First-principles data

We ran GFN1-xTB (tight binding) on B7N4P3 in I-4m2 (uniaxial strain ∥ [100]: +2%) and found that its hole mass (harmonic mean over directions) is 0.526 m_e, its energy relative to the unstrained cell is 5.185 meV/atom and its uniaxial stress, positive in tension is 9.842 GPa.